Relaxed structures from a DFT study of the reaction Ge2H5* + H* → GeH2* + GeH4(g) (elimination from an adsorbed fragment; the group's GeH3 leaves with the other site's H, and its Ge atom bonds to that site) at the two atoms of one dimer (Si-Ge2H5 and Si-H) on otherwise H-covered Si(001)-2×1

They can include metastable forms, forms that only their symmetry keeps from distorting, and reference structures, such as a clean host or a free molecule. Many lattices were held, and may come from another functional. Learned potentials proposed many of the starting structures, and made any amorphous part.

A slab (2 Ge, 52 H and 112 Si atoms), relaxed in r2SCAN+rVV10 with the first 64 atoms held:
166
Lattice="15.3748 0 0 0 15.3748 0 0 0 27.5" pbc="T T F"
H 1.922 0.789 6
H 5.766 0.789 6
H 9.609 0.789 6
H 13.453 0.789 6
H 1.922 3.055 6
H 5.766 3.055 6
H 9.609 3.055 6
H 13.453 3.055 6
H 1.922 4.633 6
H 5.766 4.633 6
H 9.609 4.633 6
H 13.453 4.633 6
H 1.922 6.899 6
H 5.766 6.899 6
H 9.609 6.899 6
H 13.453 6.899 6
H 1.922 8.476 6
H 5.766 8.476 6
H 9.609 8.476 6
H 13.453 8.476 6
H 1.922 10.742 6
H 5.766 10.742 6
H 9.609 10.742 6
H 13.453 10.742 6
H 1.922 12.32 6
H 5.766 12.32 6
H 9.609 12.32 6
H 13.453 12.32 6
H 1.922 14.586 6
H 5.766 14.586 6
H 9.609 14.586 6
H 13.453 14.586 6
Si 1.922 1.922 6.968
Si 5.766 1.922 6.968
Si 9.609 1.922 6.968
Si 13.453 1.922 6.968
Si 1.922 5.766 6.968
Si 5.766 5.766 6.968
Si 9.609 5.766 6.968
Si 13.453 5.766 6.968
Si 1.922 9.609 6.968
Si 5.766 9.609 6.968
Si 9.609 9.609 6.968
Si 13.453 9.609 6.968
Si 1.922 13.453 6.968
Si 5.766 13.453 6.968
Si 9.609 13.453 6.968
Si 13.453 13.453 6.968
Si 0 1.922 8.327
Si 3.844 1.922 8.327
Si 7.687 1.922 8.327
Si 11.531 1.922 8.327
Si 0 5.766 8.327
Si 3.844 5.766 8.327
Si 7.687 5.766 8.327
Si 11.531 5.766 8.327
Si 0 9.609 8.327
Si 3.844 9.609 8.327
Si 7.687 9.609 8.327
Si 11.531 9.609 8.327
Si 0 13.453 8.327
Si 3.844 13.453 8.327
Si 7.687 13.453 8.327
Si 11.531 13.453 8.327
Si 3.876 0 9.683
Si 7.654 0 9.683
Si 11.564 0 9.683
Si 15.342 0 9.683
Si 3.875 3.843 9.682
Si 7.654 3.844 9.682
Si 11.564 3.843 9.681
Si 15.342 3.844 9.683
Si 3.876 7.687 9.682
Si 7.655 7.688 9.682
Si 11.565 7.687 9.682
Si 15.342 7.688 9.684
Si 3.877 11.531 9.682
Si 7.655 11.531 9.682
Si 11.567 11.532 9.68
Si 15.343 11.531 9.683
Si 9.612 11.535 10.95
Si 1.922 0 10.955
Si 9.609 0.001 10.955
Si 1.922 3.843 10.956
Si 9.61 3.843 10.952
Si 1.922 7.687 10.956
Si 9.61 7.688 10.954
Si 1.923 11.53 10.956
Si 5.765 0 11.123
Si 13.453 0 11.123
Si 5.764 3.842 11.121
Si 13.452 3.844 11.124
Si 5.765 7.687 11.122
Si 13.453 7.688 11.124
Si 5.765 11.531 11.123
Si 13.454 11.531 11.123
Si 1.921 1.922 12.269
Si 9.609 1.923 12.268
Si 1.922 5.765 12.27
Si 9.609 5.764 12.265
Si 1.925 9.609 12.271
Si 9.617 9.615 12.261
Si 1.922 13.452 12.269
Si 9.608 13.453 12.268
Si 5.765 1.921 12.523
Si 13.452 1.922 12.525
Si 5.762 5.764 12.52
Si 13.451 5.765 12.525
Si 5.767 9.609 12.523
Si 13.453 9.609 12.526
Si 5.765 13.452 12.523
Si 13.453 13.452 12.524
Si 7.805 9.609 13.747
Si 0.109 1.921 13.763
Si 3.734 1.921 13.762
Si 7.796 1.92 13.761
Si 11.42 1.921 13.762
Si 0.109 5.764 13.762
Si 3.734 5.764 13.763
Si 7.794 5.762 13.752
Si 11.417 5.763 13.762
Si 0.111 9.609 13.762
Si 3.737 9.608 13.766
Si 11.42 9.611 13.766
Si 0.11 13.452 13.763
Si 3.734 13.452 13.763
Si 7.796 13.451 13.761
Si 11.42 13.452 13.76
Si 0.718 -0.001 14.98
Si 3.125 -0.001 14.98
Si 10.812 -0.001 14.979
Si 0.719 3.843 14.981
Si 3.126 3.843 14.981
Si 8.4 3.843 14.978
Si 10.808 3.842 14.98
Si 0.717 7.687 14.98
Si 3.124 7.685 14.981
Si 8.391 7.685 14.973
Si 10.801 7.685 14.975
Si 0.719 11.53 14.981
Si 3.127 11.53 14.982
Si 8.402 11.527 14.979
Si 10.811 11.534 14.983
Si 8.405 15.373 14.979
H 0.184 -0.001 16.374
H 3.659 0 16.374
H 0.185 3.843 16.375
H 3.661 3.843 16.375
H 7.865 3.843 16.371
H 11.34 3.843 16.375
H 0.183 7.687 16.374
H 3.651 7.683 16.377
H 11.331 7.684 16.372
H 0.185 11.53 16.375
H 3.661 11.531 16.377
H 7.857 11.53 16.369
H 11.35 11.545 16.374
H 7.87 15.373 16.373
H 11.345 15.373 16.373
H 6.172 8.621 17.099
Ge 7.469 7.804 17.161
H 7.108 6.412 17.691
H 9.743 10.004 17.92
Ge 9.03 8.868 18.652
H 10.081 7.859 19.106
H 8.331 9.44 19.883

A slab (2 Ge, 52 H and 112 Si atoms), relaxed in r2SCAN+rVV10 with the first 64 atoms held:
166
Lattice="15.3748 0 0 0 15.3748 0 0 0 27.5" pbc="T T F"
H 1.922 0.789 6
H 5.766 0.789 6
H 9.609 0.789 6
H 13.453 0.789 6
H 1.922 3.055 6
H 5.766 3.055 6
H 9.609 3.055 6
H 13.453 3.055 6
H 1.922 4.633 6
H 5.766 4.633 6
H 9.609 4.633 6
H 13.453 4.633 6
H 1.922 6.899 6
H 5.766 6.899 6
H 9.609 6.899 6
H 13.453 6.899 6
H 1.922 8.476 6
H 5.766 8.476 6
H 9.609 8.476 6
H 13.453 8.476 6
H 1.922 10.742 6
H 5.766 10.742 6
H 9.609 10.742 6
H 13.453 10.742 6
H 1.922 12.32 6
H 5.766 12.32 6
H 9.609 12.32 6
H 13.453 12.32 6
H 1.922 14.586 6
H 5.766 14.586 6
H 9.609 14.586 6
H 13.453 14.586 6
Si 1.922 1.922 6.968
Si 5.766 1.922 6.968
Si 9.609 1.922 6.968
Si 13.453 1.922 6.968
Si 1.922 5.766 6.968
Si 5.766 5.766 6.968
Si 9.609 5.766 6.968
Si 13.453 5.766 6.968
Si 1.922 9.609 6.968
Si 5.766 9.609 6.968
Si 9.609 9.609 6.968
Si 13.453 9.609 6.968
Si 1.922 13.453 6.968
Si 5.766 13.453 6.968
Si 9.609 13.453 6.968
Si 13.453 13.453 6.968
Si 0 1.922 8.327
Si 3.844 1.922 8.327
Si 7.687 1.922 8.327
Si 11.531 1.922 8.327
Si 0 5.766 8.327
Si 3.844 5.766 8.327
Si 7.687 5.766 8.327
Si 11.531 5.766 8.327
Si 0 9.609 8.327
Si 3.844 9.609 8.327
Si 7.687 9.609 8.327
Si 11.531 9.609 8.327
Si 0 13.453 8.327
Si 3.844 13.453 8.327
Si 7.687 13.453 8.327
Si 11.531 13.453 8.327
Si 3.877 0 9.682
Si 7.655 0 9.683
Si 11.564 0 9.683
Si 15.342 0 9.684
Si 3.878 3.844 9.683
Si 7.655 3.843 9.682
Si 11.567 3.842 9.679
Si 15.343 3.844 9.683
Si 3.877 7.688 9.682
Si 7.654 7.688 9.682
Si 11.564 7.688 9.682
Si 15.342 7.688 9.683
Si 3.878 11.531 9.683
Si 7.657 11.53 9.684
Si 11.565 11.531 9.682
Si 15.342 11.531 9.683
Si 9.614 3.838 10.948
Si 1.923 0.001 10.955
Si 9.61 -0.001 10.957
Si 1.923 3.845 10.955
Si 1.922 7.688 10.955
Si 9.609 7.688 10.952
Si 1.923 11.531 10.955
Si 9.613 11.529 10.956
Si 5.766 0 11.123
Si 13.452 0.001 11.124
Si 5.766 3.845 11.124
Si 13.454 3.844 11.122
Si 5.765 7.688 11.122
Si 13.452 7.688 11.123
Si 5.767 11.53 11.125
Si 13.452 11.53 11.123
Si 1.923 1.923 12.269
Si 9.61 1.922 12.27
Si 1.924 5.766 12.27
Si 9.607 5.76 12.254
Si 1.922 9.609 12.269
Si 9.603 9.606 12.272
Si 1.923 13.453 12.269
Si 9.61 13.452 12.269
Si 5.766 1.922 12.523
Si 13.453 1.923 12.525
Si 5.77 5.767 12.523
Si 13.451 5.766 12.523
Si 5.768 9.607 12.525
Si 13.449 9.608 12.526
Si 5.767 13.453 12.523
Si 13.452 13.452 12.524
Si 7.808 5.785 13.748
Si 0.111 1.923 13.762
Si 3.735 1.923 13.763
Si 7.796 1.925 13.764
Si 11.421 1.925 13.766
Si 0.109 5.765 13.76
Si 3.738 5.768 13.762
Si 11.412 5.765 13.752
Si 0.108 9.61 13.761
Si 3.735 9.608 13.762
Si 7.797 9.592 13.77
Si 11.414 9.608 13.766
Si 7.798 13.45 13.761
Si 0.11 13.453 13.761
Si 3.735 13.453 13.762
Si 11.421 13.452 13.764
Si 0.719 0.001 14.979
Si 3.127 0.001 14.98
Si 8.404 0 14.978
Si 10.811 0 14.981
Si 0.722 3.845 14.98
Si 3.13 3.847 14.981
Si 10.802 3.849 14.979
Si 8.395 3.858 14.97
Si 0.717 7.688 14.976
Si 3.124 7.687 14.981
Si 8.372 7.679 15.036
Si 10.788 7.681 14.97
Si 0.72 11.531 14.979
Si 3.128 11.53 14.979
Si 8.397 11.525 14.98
Si 10.805 11.53 14.982
H 11.366 7.654 16.349
H 0.185 0 16.373
H 3.659 0.001 16.374
H 11.344 0 16.376
H 0.188 3.844 16.374
H 3.664 3.85 16.374
H 7.865 3.861 16.367
H 11.33 3.867 16.377
H 0.184 7.687 16.371
H 3.651 7.688 16.379
H 0.185 11.532 16.373
H 3.663 11.529 16.373
H 7.867 11.542 16.375
H 11.339 11.527 16.378
H 7.871 15.373 16.373
Ge 7.066 7.569 17.113
H 7.437 9.051 17.544
H 8.458 6.94 18.067
H 10.102 8.996 18.199
Ge 9.537 7.791 18.915
H 10.587 6.707 19.123
H 8.807 8.139 20.2

A slab (2 Ge, 52 H and 112 Si atoms), relaxed in r2SCAN+rVV10 with the first 64 atoms held:
166
Lattice="15.3748 0 0 0 15.3748 0 0 0 27.5" pbc="T T F"
H 1.922 0.789 6
H 5.766 0.789 6
H 9.609 0.789 6
H 13.453 0.789 6
H 1.922 3.055 6
H 5.766 3.055 6
H 9.609 3.055 6
H 13.453 3.055 6
H 1.922 4.633 6
H 5.766 4.633 6
H 9.609 4.633 6
H 13.453 4.633 6
H 1.922 6.899 6
H 5.766 6.899 6
H 9.609 6.899 6
H 13.453 6.899 6
H 1.922 8.476 6
H 5.766 8.476 6
H 9.609 8.476 6
H 13.453 8.476 6
H 1.922 10.742 6
H 5.766 10.742 6
H 9.609 10.742 6
H 13.453 10.742 6
H 1.922 12.32 6
H 5.766 12.32 6
H 9.609 12.32 6
H 13.453 12.32 6
H 1.922 14.586 6
H 5.766 14.586 6
H 9.609 14.586 6
H 13.453 14.586 6
Si 1.922 1.922 6.968
Si 5.766 1.922 6.968
Si 9.609 1.922 6.968
Si 13.453 1.922 6.968
Si 1.922 5.766 6.968
Si 5.766 5.766 6.968
Si 9.609 5.766 6.968
Si 13.453 5.766 6.968
Si 1.922 9.609 6.968
Si 5.766 9.609 6.968
Si 9.609 9.609 6.968
Si 13.453 9.609 6.968
Si 1.922 13.453 6.968
Si 5.766 13.453 6.968
Si 9.609 13.453 6.968
Si 13.453 13.453 6.968
Si 0 1.922 8.327
Si 3.844 1.922 8.327
Si 7.687 1.922 8.327
Si 11.531 1.922 8.327
Si 0 5.766 8.327
Si 3.844 5.766 8.327
Si 7.687 5.766 8.327
Si 11.531 5.766 8.327
Si 0 9.609 8.327
Si 3.844 9.609 8.327
Si 7.687 9.609 8.327
Si 11.531 9.609 8.327
Si 0 13.453 8.327
Si 3.844 13.453 8.327
Si 7.687 13.453 8.327
Si 11.531 13.453 8.327
Si 3.876 0 9.683
Si 7.653 0 9.683
Si 11.562 0 9.684
Si 15.341 0 9.684
Si 3.878 3.843 9.681
Si 7.656 3.845 9.685
Si 11.566 3.844 9.682
Si 15.346 3.843 9.681
Si 3.878 7.687 9.682
Si 7.652 7.687 9.684
Si 11.56 7.687 9.684
Si 15.345 7.687 9.682
Si 3.878 11.532 9.681
Si 7.654 11.531 9.683
Si 11.565 11.531 9.681
Si 15.347 11.533 9.679
Si 1.922 0 10.956
Si 1.924 3.844 10.955
Si 9.614 3.844 10.958
Si 1.924 7.687 10.956
Si 9.607 7.686 10.959
Si 1.924 11.531 10.955
Si 9.611 11.533 10.954
Si 9.608 15.373 10.956
Si 5.764 -0.001 11.123
Si 13.451 0 11.125
Si 5.764 3.843 11.122
Si 13.457 3.839 11.118
Si 5.763 7.687 11.126
Si 13.453 7.686 11.117
Si 5.764 11.531 11.123
Si 13.458 11.539 11.114
Si 1.922 1.922 12.27
Si 9.604 1.921 12.268
Si 1.927 5.765 12.269
Si 9.587 5.768 12.282
Si 1.926 9.61 12.269
Si 9.577 9.609 12.272
Si 1.923 13.453 12.269
Si 9.607 13.451 12.272
Si 5.764 1.921 12.522
Si 13.452 1.923 12.526
Si 5.766 5.761 12.522
Si 13.471 5.762 12.513
Si 5.766 9.612 12.523
Si 13.475 9.614 12.505
Si 5.766 13.452 12.523
Si 13.452 13.452 12.527
Si 11.443 9.658 13.728
Si 0.11 1.922 13.763
Si 3.734 1.923 13.763
Si 7.793 1.923 13.763
Si 11.416 1.92 13.759
Si 11.447 5.723 13.758
Si 0.117 5.764 13.763
Si 3.738 5.766 13.764
Si 7.781 5.792 13.779
Si 0.116 9.611 13.764
Si 3.737 9.608 13.763
Si 7.78 9.576 13.782
Si 7.795 13.443 13.765
Si 11.418 13.45 13.768
Si 0.11 13.453 13.762
Si 3.735 13.452 13.762
Si 10.601 7.699 14.676
Si 0.719 0 14.981
Si 3.127 0 14.98
Si 10.807 0 14.981
Si 0.721 3.843 14.982
Si 3.129 3.845 14.982
Si 10.781 3.828 14.989
Si 8.374 3.853 14.983
Si 0.733 7.688 14.975
Si 3.139 7.687 14.987
Si 0.721 11.534 14.981
Si 3.129 11.53 14.981
Si 8.378 11.513 14.988
Si 10.785 11.533 14.99
Si 8.399 15.371 14.978
Si 8.25 7.682 15.117
H 11.002 7.875 16.335
H 0.184 -0.001 16.374
H 3.659 0 16.374
H 7.868 -0.001 16.372
H 11.343 0.004 16.375
H 0.179 3.849 16.374
H 3.661 3.843 16.376
H 7.853 3.835 16.379
H 11.334 3.828 16.375
H 0.2 7.687 16.37
H 3.66 7.688 16.384
H 0.182 11.529 16.373
H 3.66 11.532 16.375
H 7.858 11.537 16.385
H 11.344 11.498 16.375
H 13.269 7.832 17.205
Ge 7.691 7.689 17.469
Ge 11.858 7.432 17.616
H 8.703 8.919 17.593
H 11.668 5.938 17.747
H 8.866 6.618 17.669
H 11.275 8.261 18.74

A slab (2 Ge, 52 H and 112 Si atoms), relaxed in r2SCAN+rVV10 with the first 64 atoms held:
166
Lattice="15.3748 0 0 0 15.3748 0 0 0 27.5" pbc="T T F"
H 1.922 0.789 6
H 5.766 0.789 6
H 9.609 0.789 6
H 13.453 0.789 6
H 1.922 3.055 6
H 5.766 3.055 6
H 9.609 3.055 6
H 13.453 3.055 6
H 1.922 4.633 6
H 5.766 4.633 6
H 9.609 4.633 6
H 13.453 4.633 6
H 1.922 6.899 6
H 5.766 6.899 6
H 9.609 6.899 6
H 13.453 6.899 6
H 1.922 8.476 6
H 5.766 8.476 6
H 9.609 8.476 6
H 13.453 8.476 6
H 1.922 10.742 6
H 5.766 10.742 6
H 9.609 10.742 6
H 13.453 10.742 6
H 1.922 12.32 6
H 5.766 12.32 6
H 9.609 12.32 6
H 13.453 12.32 6
H 1.922 14.586 6
H 5.766 14.586 6
H 9.609 14.586 6
H 13.453 14.586 6
Si 1.922 1.922 6.968
Si 5.766 1.922 6.968
Si 9.609 1.922 6.968
Si 13.453 1.922 6.968
Si 1.922 5.766 6.968
Si 5.766 5.766 6.968
Si 9.609 5.766 6.968
Si 13.453 5.766 6.968
Si 1.922 9.609 6.968
Si 5.766 9.609 6.968
Si 9.609 9.609 6.968
Si 13.453 9.609 6.968
Si 1.922 13.453 6.968
Si 5.766 13.453 6.968
Si 9.609 13.453 6.968
Si 13.453 13.453 6.968
Si 0 1.922 8.327
Si 3.844 1.922 8.327
Si 7.687 1.922 8.327
Si 11.531 1.922 8.327
Si 0 5.766 8.327
Si 3.844 5.766 8.327
Si 7.687 5.766 8.327
Si 11.531 5.766 8.327
Si 0 9.609 8.327
Si 3.844 9.609 8.327
Si 7.687 9.609 8.327
Si 11.531 9.609 8.327
Si 0 13.453 8.327
Si 3.844 13.453 8.327
Si 7.687 13.453 8.327
Si 11.531 13.453 8.327
Si 3.876 0 9.683
Si 7.654 0 9.684
Si 11.562 0 9.684
Si 15.341 0 9.685
Si 3.878 3.843 9.682
Si 7.653 3.843 9.682
Si 11.565 3.844 9.681
Si 15.347 3.843 9.68
Si 3.878 7.687 9.684
Si 7.65 7.687 9.684
Si 11.558 7.687 9.684
Si 15.344 7.687 9.682
Si 3.878 11.531 9.682
Si 7.653 11.532 9.682
Si 11.565 11.531 9.681
Si 15.347 11.532 9.68
Si 1.922 0 10.956
Si 9.609 0 10.958
Si 1.924 3.844 10.956
Si 9.61 3.84 10.951
Si 1.923 7.687 10.956
Si 9.603 7.687 10.959
Si 1.924 11.531 10.956
Si 9.61 11.535 10.951
Si 5.765 0 11.124
Si 13.451 0 11.126
Si 5.765 3.844 11.123
Si 13.457 3.837 11.116
Si 5.763 7.687 11.129
Si 13.452 7.687 11.117
Si 5.765 11.531 11.123
Si 13.457 11.538 11.116
Si 1.922 1.922 12.27
Si 9.606 1.923 12.27
Si 1.926 5.766 12.271
Si 9.578 5.762 12.271
Si 1.926 9.609 12.271
Si 9.577 9.613 12.27
Si 1.922 13.453 12.27
Si 9.606 13.452 12.271
Si 5.766 1.922 12.524
Si 13.451 1.923 12.528
Si 5.768 5.761 12.526
Si 13.47 5.761 12.51
Si 5.769 9.613 12.527
Si 13.47 9.614 12.51
Si 5.767 13.453 12.524
Si 13.451 13.452 12.528
Si 11.436 5.718 13.732
Si 11.436 9.657 13.731
Si 0.109 1.921 13.763
Si 3.734 1.923 13.763
Si 7.796 1.927 13.765
Si 11.417 1.924 13.766
Si 0.115 5.764 13.766
Si 3.738 5.765 13.764
Si 7.784 5.793 13.785
Si 0.115 9.611 13.767
Si 3.738 9.609 13.764
Si 7.785 9.581 13.785
Si 7.796 13.447 13.765
Si 0.109 13.453 13.763
Si 3.735 13.452 13.764
Si 11.417 13.451 13.767
Si 10.599 7.688 14.664
Si 0.719 0 14.981
Si 3.126 0 14.981
Si 8.4 0 14.977
Si 10.807 0 14.982
Si 0.72 3.841 14.982
Si 3.129 3.845 14.984
Si 10.784 3.838 14.991
Si 8.377 3.855 14.989
Si 0.738 7.687 14.976
Si 3.144 7.687 14.987
Si 0.72 11.534 14.983
Si 3.129 11.53 14.984
Si 8.377 11.519 14.99
Si 10.784 11.536 14.991
Si 8.255 7.687 15.124
H 0.183 0 16.375
H 3.659 0 16.375
H 7.868 0 16.372
H 11.343 0.001 16.374
H 0.178 3.847 16.374
H 3.659 3.844 16.378
H 7.856 3.833 16.385
H 11.347 3.866 16.374
H 0.219 7.685 16.378
H 3.661 7.688 16.386
H 10.959 7.691 16.361
H 0.178 11.527 16.374
H 3.659 11.531 16.378
H 7.856 11.541 16.386
H 11.349 11.507 16.373
H 13.051 6.389 16.745
H 13.105 8.925 16.68
Ge 12.366 7.683 17.144
Ge 7.757 7.687 17.493
H 8.86 6.536 17.627
H 8.857 8.841 17.623
H 11.898 7.729 18.586

A slab (2 Ge, 52 H and 112 Si atoms), relaxed in r2SCAN+rVV10 with the first 64 atoms held:
166
Lattice="15.3748 0 0 0 15.3748 0 0 0 27.5" pbc="T T F"
H 1.922 0.789 6
H 5.766 0.789 6
H 9.609 0.789 6
H 13.453 0.789 6
H 1.922 3.055 6
H 5.766 3.055 6
H 9.609 3.055 6
H 13.453 3.055 6
H 1.922 4.633 6
H 5.766 4.633 6
H 9.609 4.633 6
H 13.453 4.633 6
H 1.922 6.899 6
H 5.766 6.899 6
H 9.609 6.899 6
H 13.453 6.899 6
H 1.922 8.476 6
H 5.766 8.476 6
H 9.609 8.476 6
H 13.453 8.476 6
H 1.922 10.742 6
H 5.766 10.742 6
H 9.609 10.742 6
H 13.453 10.742 6
H 1.922 12.32 6
H 5.766 12.32 6
H 9.609 12.32 6
H 13.453 12.32 6
H 1.922 14.586 6
H 5.766 14.586 6
H 9.609 14.586 6
H 13.453 14.586 6
Si 1.922 1.922 6.968
Si 5.766 1.922 6.968
Si 9.609 1.922 6.968
Si 13.453 1.922 6.968
Si 1.922 5.766 6.968
Si 5.766 5.766 6.968
Si 9.609 5.766 6.968
Si 13.453 5.766 6.968
Si 1.922 9.609 6.968
Si 5.766 9.609 6.968
Si 9.609 9.609 6.968
Si 13.453 9.609 6.968
Si 1.922 13.453 6.968
Si 5.766 13.453 6.968
Si 9.609 13.453 6.968
Si 13.453 13.453 6.968
Si 0 1.922 8.327
Si 3.844 1.922 8.327
Si 7.687 1.922 8.327
Si 11.531 1.922 8.327
Si 0 5.766 8.327
Si 3.844 5.766 8.327
Si 7.687 5.766 8.327
Si 11.531 5.766 8.327
Si 0 9.609 8.327
Si 3.844 9.609 8.327
Si 7.687 9.609 8.327
Si 11.531 9.609 8.327
Si 0 13.453 8.327
Si 3.844 13.453 8.327
Si 7.687 13.453 8.327
Si 11.531 13.453 8.327
Si 3.876 0 9.682
Si 7.655 0 9.683
Si 11.563 0 9.683
Si 15.342 0 9.684
Si 3.878 3.843 9.681
Si 7.653 3.841 9.677
Si 11.568 3.841 9.677
Si 15.344 3.843 9.682
Si 3.878 7.687 9.686
Si 7.658 7.688 9.688
Si 11.556 7.688 9.689
Si 15.34 7.688 9.686
Si 3.877 11.531 9.683
Si 7.653 11.533 9.678
Si 11.568 11.533 9.678
Si 15.343 11.531 9.683
Si 9.611 3.835 10.937
Si 9.611 11.541 10.939
Si 1.922 0 10.955
Si 9.609 0.001 10.957
Si 1.924 3.843 10.954
Si 1.922 7.688 10.956
Si 9.607 7.689 10.974
Si 1.922 11.53 10.956
Si 5.765 0 11.122
Si 13.452 -0.001 11.124
Si 5.767 3.843 11.121
Si 13.455 3.842 11.12
Si 5.768 7.687 11.129
Si 13.448 7.688 11.128
Si 5.767 11.532 11.121
Si 13.454 11.532 11.124
Si 1.923 1.922 12.269
Si 9.609 1.925 12.266
Si 9.597 5.744 12.263
Si 1.925 5.764 12.267
Si 1.921 9.609 12.273
Si 9.6 9.633 12.267
Si 1.922 13.452 12.269
Si 9.608 13.452 12.265
Si 5.766 1.922 12.523
Si 13.453 1.922 12.525
Si 5.771 5.759 12.526
Si 13.456 5.762 12.524
Si 5.77 9.614 12.526
Si 13.455 9.612 12.531
Si 5.765 13.454 12.522
Si 13.452 13.452 12.527
Si 0.11 1.921 13.762
Si 3.735 1.922 13.762
Si 7.798 1.921 13.76
Si 11.419 1.923 13.763
Si 7.798 5.748 13.771
Si 11.416 5.723 13.751
Si 0.114 5.763 13.762
Si 3.739 5.762 13.758
Si 0.111 9.609 13.774
Si 3.738 9.612 13.761
Si 7.799 9.627 13.769
Si 11.416 9.662 13.762
Si 0.11 13.452 13.763
Si 3.735 13.453 13.762
Si 7.796 13.454 13.759
Si 11.417 13.456 13.762
Si 10.722 7.69 14.815
Si 0.719 0 14.98
Si 3.126 0 14.979
Si 8.403 0 14.975
Si 10.81 0.002 14.978
Si 0.721 3.841 14.981
Si 3.128 3.843 14.98
Si 8.397 3.832 14.997
Si 10.802 3.829 15.002
Si 0.736 7.682 14.975
Si 3.139 7.685 14.974
Si 8.338 7.684 14.98
Si 0.721 11.534 14.985
Si 3.128 11.532 14.982
Si 8.392 11.543 14.999
Si 10.795 11.556 15.008
H 11.074 7.599 16.345
H 13.382 9.463 16.297
H 0.185 0.001 16.374
H 3.66 0.001 16.373
H 7.867 0.003 16.368
H 11.346 0.003 16.371
H 0.186 3.841 16.374
H 3.662 3.844 16.374
H 7.862 3.826 16.39
H 11.349 3.838 16.39
H 0.234 7.663 16.379
H 3.667 7.683 16.37
H 0.19 11.542 16.38
H 3.664 11.533 16.375
H 7.848 11.555 16.388
H 11.34 11.561 16.396
H 9.454 9.197 17.125
Ge 9.313 7.613 17.209
H 13.285 7.519 17.838
Ge 13.359 9.039 17.764
H 14.632 9.524 18.444
H 12.135 9.643 18.441

A slab (1 Ge, 48 H and 112 Si atoms), relaxed in r2SCAN+rVV10 with the first 64 atoms held:
161
Lattice="15.3748 0 0 0 15.3748 0 0 0 27.5" pbc="T T F"
H 1.922 0.789 6
H 5.766 0.789 6
H 9.609 0.789 6
H 13.453 0.789 6
H 1.922 3.055 6
H 5.766 3.055 6
H 9.609 3.055 6
H 13.453 3.055 6
H 1.922 4.633 6
H 5.766 4.633 6
H 9.609 4.633 6
H 13.453 4.633 6
H 1.922 6.899 6
H 5.766 6.899 6
H 9.609 6.899 6
H 13.453 6.899 6
H 1.922 8.476 6
H 5.766 8.476 6
H 9.609 8.476 6
H 13.453 8.476 6
H 1.922 10.742 6
H 5.766 10.742 6
H 9.609 10.742 6
H 13.453 10.742 6
H 1.922 12.32 6
H 5.766 12.32 6
H 9.609 12.32 6
H 13.453 12.32 6
H 1.922 14.586 6
H 5.766 14.586 6
H 9.609 14.586 6
H 13.453 14.586 6
Si 1.922 1.922 6.968
Si 5.766 1.922 6.968
Si 9.609 1.922 6.968
Si 13.453 1.922 6.968
Si 1.922 5.766 6.968
Si 5.766 5.766 6.968
Si 9.609 5.766 6.968
Si 13.453 5.766 6.968
Si 1.922 9.609 6.968
Si 5.766 9.609 6.968
Si 9.609 9.609 6.968
Si 13.453 9.609 6.968
Si 1.922 13.453 6.968
Si 5.766 13.453 6.968
Si 9.609 13.453 6.968
Si 13.453 13.453 6.968
Si 0 1.922 8.327
Si 3.844 1.922 8.327
Si 7.687 1.922 8.327
Si 11.531 1.922 8.327
Si 0 5.766 8.327
Si 3.844 5.766 8.327
Si 7.687 5.766 8.327
Si 11.531 5.766 8.327
Si 0 9.609 8.327
Si 3.844 9.609 8.327
Si 7.687 9.609 8.327
Si 11.531 9.609 8.327
Si 0 13.453 8.327
Si 3.844 13.453 8.327
Si 7.687 13.453 8.327
Si 11.531 13.453 8.327
Si 3.876 0 9.683
Si 7.654 0 9.684
Si 11.562 0.001 9.683
Si 15.341 0 9.684
Si 3.878 3.844 9.682
Si 7.651 3.841 9.678
Si 11.566 3.842 9.677
Si 15.344 3.844 9.682
Si 3.877 7.687 9.686
Si 7.655 7.687 9.688
Si 11.556 7.688 9.687
Si 15.34 7.688 9.685
Si 3.878 11.53 9.682
Si 7.652 11.533 9.679
Si 11.567 11.534 9.676
Si 15.344 11.532 9.682
Si 9.609 3.834 10.937
Si 9.61 11.54 10.937
Si 1.922 -0.001 10.955
Si 9.608 0 10.958
Si 1.923 3.845 10.955
Si 1.921 7.687 10.954
Si 9.606 7.686 10.97
Si 1.923 11.531 10.955
Si 5.765 0 11.124
Si 13.452 0 11.122
Si 5.767 3.843 11.123
Si 13.454 3.841 11.119
Si 5.767 7.686 11.131
Si 13.447 7.687 11.125
Si 5.767 11.53 11.125
Si 13.454 11.535 11.119
Si 1.922 1.922 12.267
Si 9.607 1.925 12.267
Si 9.596 5.744 12.261
Si 1.921 5.765 12.27
Si 1.92 9.608 12.269
Si 9.598 9.63 12.262
Si 9.607 13.45 12.265
Si 1.921 13.451 12.269
Si 5.765 1.922 12.523
Si 13.454 1.922 12.523
Si 5.77 5.761 12.53
Si 13.454 5.76 12.521
Si 5.768 9.61 12.531
Si 13.456 9.614 12.521
Si 5.763 13.451 12.523
Si 13.451 13.453 12.522
Si 11.416 5.723 13.749
Si 0.109 1.921 13.76
Si 3.733 1.921 13.76
Si 7.796 1.92 13.761
Si 11.419 1.923 13.76
Si 0.109 5.764 13.764
Si 3.733 5.765 13.763
Si 7.8 5.753 13.772
Si 0.108 9.611 13.762
Si 3.733 9.608 13.764
Si 7.802 9.622 13.77
Si 11.416 9.66 13.752
Si 7.795 13.449 13.761
Si 0.109 13.453 13.76
Si 3.732 13.451 13.761
Si 11.418 13.453 13.758
Si 10.739 7.69 14.822
Si 0.716 0 14.979
Si 3.124 0 14.978
Si 10.811 0 14.975
Si 0.719 3.842 14.982
Si 3.125 3.843 14.981
Si 8.396 3.833 14.996
Si 10.802 3.828 14.998
Si 0.711 7.687 14.98
Si 3.12 7.686 14.982
Si 8.35 7.686 14.987
Si 0.716 11.533 14.981
Si 3.122 11.53 14.981
Si 8.396 11.54 14.999
Si 10.801 11.55 15.005
Si 8.403 15.371 14.975
H 11.109 7.618 16.347
H 0.181 0 16.373
H 3.658 -0.001 16.372
H 11.348 0.001 16.368
H 0.183 3.842 16.375
H 3.662 3.843 16.374
H 7.861 3.823 16.389
H 11.351 3.836 16.386
H 0.174 7.685 16.373
H 3.653 7.685 16.376
H 0.179 11.533 16.374
H 3.657 11.532 16.375
H 11.354 11.541 16.39
H 7.85 11.55 16.388
H 7.868 15.371 16.369
Ge 9.322 7.591 17.213
H 9.464 9.176 17.154
